First-principles data

Pt2Ge (space group P63/mmc) (lattice parameters set to Ni2Ge values) was studied in r²SCAN, where its ⟨d_NN⟩ equals 2.371 angstrom and its mean first-shell distance at the Pt site equals 2.565 angstrom.
Na3SbO4 (space group P-43n) ((111) biaxial strain, ε = +2%) was studied in GGA-PBEsol, where its conduction-band effective mass equals 0.40 m_e.
Within GGA-PBEsol, Y2PdInGe4 (space group P4/mmm) is found to have an enthalpy of formation of -0.58 eV/atom.
Within GGA-PBE, Cr4MnFeB4 (space group P4/m) is found to have a net magnetization of 0.36 μ_B/atom.
PtPdSi2 (space group Pmc21) ((001) biaxial strain, ε_∥ = +3%, ε_⊥ = 0) was studied in GGA-PBEsol (remark: doubtful), where its total energy per atom referenced to zero strain equals 30.75 meV/atom.
Pd5NiGe3 (space group Amm2) (+1.2% uniaxial deformation along [010]) was studied in GGA-PBEsol, where its a-axis lattice constant equals 3.415 angstrom, its b-axis lattice constant equals 11.55 angstrom, its c equals 6.512 angstrom, its density equals 10.46 g cm⁻³, its ⟨d_NN⟩ equals 2.459 angstrom and its shortest Ge–neighbor distance in the first coordination shell equals 2.375 angstrom.
HfZr3O8 (space group Pmm2) was studied in PW91, where its computed minimum vertical band gap equals 4.217 eV.
Within r²SCAN, Ba3HfTi2O9 (space group Pmm2) ((001) biaxial strain, ε_∥ = +1.6%, ε_⊥ = 0) is found to have a computed minimum vertical band gap of 2.880 eV.
Mn4InAlC2 (space group P-6m2) was studied in PET-OMat-S (machine-learned potential), where its volume equals 11.8 Å^3/atom.
Within GGA-PBE, Si4GeC3 (space group P-43m) (-1% uniaxial deformation along [111]) is found to have a computed band gap of 0.00 eV.
Within PET-MAD-S 1.6 (machine-learned potential), MoSiC2 (space group P3m1) (P3m1 chemical order, 25% hetero-pairs) is found to have a volume of 11.5 Å^3/atom.
InGa2Al3Sb6 (space group Cm) was studied in GGA-PBEsol, where its enthalpy of formation equals -0.10 eV/atom.
TiAuCu2 (space group P4/mmm) was studied in PET-OMat-S (machine-learned potential), where its enthalpy of formation equals -0.11 eV/atom.
Within PET-OMAD-S (machine-learned potential), ZrHf2MoSi8 (space group C222) is found to have a K_0 of 144 GPa.
Li2FeTe2 (space group P-4m2) ((001) biaxial strain, ε = -1%) was studied in SevenNet-l3i5 (machine-learned potential) (remark: not the ground state), where its total energy per atom referenced to zero strain equals 0.569 meV/atom and its average of the two in-plane principal stresses (tension taken as positive) equals -0.353 GPa.
InGaO3 (space group Pnma) was studied in GGA-PBE, where its computed band gap equals 1.80 eV. As measured, InGaO3 (β-Ga2O3 type, C2/m) has a band gap of 3.3 eV (approximate).